First-principles data

Task: estimate the ωB97X-D3(BJ) result for gaseous MoO2HCl (name: chlorohydridodioxomolybdenum).
Answer: O-Mo-O angle 108 degrees